First-principles data

## interstitial H in a non-crystalline In-Ga-Zn mixed oxide (In:Ga:Zn = 3:2:1 by moles of metal), site-averaged
HSE06 results
remark: a learned potential made the glass; not checked against measurements; only 14 of 32 sites gave a value; in r2SCAN it would probably ionise first at some sites; a larger cell would probably lower r2SCAN's barrier at some sites
ΔE‡ of the lowest-barrier hop from H on metal to hydroxyl, defect charge -1: 0.93 eV

## interstitial molecular H₂ in amorphous indium gallium oxide (In:Ga = 3:1), mean over near-void sites
r2SCAN results
remark: a learned potential made the glass; not checked against measurements
lowest activation energy Ea for single-step conversion of H₂ to an M–H/OH pair at net charge 0: 0.59 eV
lowest single-hop migration barrier of H₂ in charge state 0: 0.79 eV

## V_O in a-InGaZnO₄, site-averaged
DD-PBE0 results
remark: a learned potential made the glass; not checked against measurements; in r2SCAN it would probably ionise first at most sites; a larger cell would probably lower r2SCAN's barrier at most sites
minimum one-hop energy barrier for vacancy migration, charge 0: 1.73 eV

## one H substituting for O in amorphous In-Ga-Zn oxide (In:Ga:Zn = 2:1:2), site-averaged
DD-PBE0 results
remark: a learned potential made the glass; not checked against measurements; in r2SCAN it would probably ionise first at some sites
ΔE‡ of the lowest-barrier hop from H on metal to hydroxyl, defect charge +1: 1.30 eV

## hydrogen interstitial defect in a-Ga-Zn-O, Ga/Zn = 1/1, 7 sites averaged, local shell Ga1Zn1
HSE06 results
remark: a learned potential made the glass; not checked against measurements; in r2SCAN it would probably ionise first at some sites
lowest Em for one H jump from metal to metal, charge -1: 0.70 eV

## an O vacancy holding two H in amorphous In-Ga oxide (In:Ga = 1:2), mean over sites
HISS results
remark: a learned potential made the glass; not checked against measurements
lowest Em for one H jump from metal to metal, charge 0: 1.09 eV

## interstitial H in a non-crystalline In-Ga-Zn mixed oxide (In:Ga:Zn = 1:4:1 by moles of metal), site-averaged
DD-PBE0 results
remark: a learned potential made the glass; not checked against measurements; in r2SCAN it would probably ionise first at some sites
lowest Em for one H jump from metal to metal, charge -1: 0.92 eV

## interstitial molecular H₂ in amorphous indium zinc oxide (In:Zn = 5:1), mean over near-void sites
r2SCAN results
remark: a learned potential made the glass; not checked against measurements
lowest activation energy Ea for single-step conversion of H₂ to an M–H/OH pair at net charge 0: 0.70 eV
lowest single-hop migration barrier of H₂ in charge state 0: 0.88 eV

## V_O+H complex in a-InGaO with In:Ga = 1:5, 3-Ga environment, 11-site mean
HSE06 results
remark: a learned potential made the glass; not checked against measurements
lowest Em for one H jump from metal to metal, charge +1: 1.33 eV
ΔE‡ of the lowest-barrier hop from H on metal to hydroxyl, defect charge +1: 1.29 eV

## V_O in a-In-Ga-Zn-O (In:Ga:Zn = 2:1:1), site-averaged
r2SCAN results
remark: a learned potential made the glass; not checked against measurements
minimum one-hop energy barrier for vacancy migration, charge +2: 0.61 eV

## oxygen vacancy in amorphous Ga–Zn–O (Ga:Zn = 2:1), site-averaged
HSE06 (relaxed in HSE06) results
remark: a learned potential made the glass; not checked against measurements; in r2SCAN it would probably ionise first at most sites; a larger cell would probably lower r2SCAN's barrier at some sites
minimum one-hop energy barrier for vacancy migration, charge 0: 1.84 eV

## V_O+H complex in a-InZnO with In:Zn = 1:1, site-averaged
HSE06 results
remark: a learned potential made the glass; not checked against measurements; in r2SCAN it would probably ionise first at some sites
ΔE‡ of the lowest-barrier hop from H on metal to hydroxyl, defect charge +1: 1.24 eV

## oxygen vacancy in amorphous In–Zn–O (In:Zn = 2:1), site-averaged
r2SCAN results
remark: a learned potential made the glass; not checked against measurements
minimum one-hop energy barrier for vacancy migration, charge +2: 0.58 eV

## interstitial H in a non-crystalline In-Ga-Zn mixed oxide (In:Ga:Zn = 5:1:3 by moles of metal), 2-In environment, 7-site mean
HSE06 results
remark: a learned potential made the glass; not checked against measurements; in r2SCAN it would probably ionise first at some sites; a larger cell would probably lower r2SCAN's barrier at some sites
lowest Em for one H jump from metal to metal, charge -1: 0.81 eV

## an O vacancy holding two H in amorphous In-Ga-Zn oxide (In:Ga:Zn = 3:1:1), mean over sites
HISS results
remark: a learned potential made the glass; not checked against measurements; a larger cell would probably lower r2SCAN's barrier at most sites
H₂ formation barrier from two metal-bound H (lowest single hop, charge state 0): 1.37 eV

## interstitial H in a non-crystalline In-Ga-Zn mixed oxide (In:Ga:Zn = 10:1:1 by moles of metal), site-averaged
HSE06 results
remark: a learned potential made the glass; not checked against measurements; in r2SCAN it would probably ionise first at some sites
lowest Em for one H jump from metal to metal, charge -1: 0.84 eV